DFT results

DFT-r2SCAN gives ZrRu2Si2 (I4/mmm) a density of electronic states g(E) within roughly 0.4 eV on either side of the Fermi level of 0.395 states/eV per atom.
BEEF-vdW predicts that Lu4Pd3PtSi4 (C2) (remark: doubtful: it includes the strain energy of another functional's geometry) has a ΔHf of -0.85 eV atom⁻¹.
r²SCAN+D3(BJ) predicts that ordered Cd0.5Hg0.5O (Pmmn) has a theoretical energy gap of 0.00 eV.
DFT-HSE06 predicts that the HfMn2P2 (100) surface (I4/mmm) (3.8-Å-thick slab) has a net magnetization of 1.57 μB per atom.
DFT-PBEsol predicts that the neutral oxygen self-interstitial (O_i) in ordered In0.5Al0.5O (R-3m) (supercell size: 28 atoms, reference: pure elements) has a formation energy E_f of -0.28 eV.
DFT-PBEsol predicts that a silicon-for-ruthenium substitution (SiRu) in orthorhombic RuB2 (site fraction 1/8) has a density of electronic states g(E) within roughly 0.4 eV on either side of the Fermi level of 0.262 states/eV per atom.
DFT-r2SCAN gives a cadmium-for-sodium substitution (CdNa) (6-fold site) in Na2AuSn3 (P6_3/mmc) (site fraction 1/8) a cell parameter a of 9.695 Å, a lattice parameter c of 7.560 Å, a mean distance between the dopant and its 6 nearest neighbours of 3.218 Å and a relative change in mean atomic volume of 0.388 %.
SevenNet-l3i5 (machine-learned potential) predicts that CaCoGa4 (Pmma) has an atomic volume of 17.6 Å3/atom.
PET-OMat-S (machine-learned potential) gives Ca2PdPtIn12 (I4/mmm) an atomic volume of 26.3 Å3/atom.
r²SCAN+D3(BJ) gives a two-dimensional (2D) nanosheet of ordered Hf0.6Zr0.4SSe (Cm) (1L) a theoretical energy gap of 1.03 eV.
DFT-HSE06 predicts that the Ga4N3As (010) surface (Cm) (8.4-Å-thick slab) has a VBM depth below vacuum of 5.42 eV.
AM05 predicts that LaPtSi (Fdd2) has a density of electronic states g(E) within roughly 0.4 eV on either side of the Fermi level of 0.670 states/eV per atom.
MACE-MPA-0 (machine-learned potential) gives a lithium-for-magnesium substitution (LiMg) (4-fold site) in Mg6YAg4 (P-6m2) (site fraction 1/18) a ΔE_sub of 0.07 eV.
DFT-r2SCAN gives a neutral palladium vacancy (VPd) (next to 8 Pd and 4 Y) in LaYPd6 (P4/mmm) (calculated in a cell of 32 atoms) a density of electronic states g(E) within roughly 0.4 eV on either side of the Fermi level of 0.311 states/eV per atom.
PET-OMat-S (machine-learned potential) gives Cu substituting for Co in TiVMoCo (P4mm) (1 in 8) a ΔE_sub of 0.54 eV.
DFT-PBEsol predicts that the NaLiCuF6 (11-20) surface (P312) (10.1-Å-thick slab) (remark: doubtful: this method may have relaxed the cell to another structure than the given one) has a net magnetization of 0.12 μB per atom.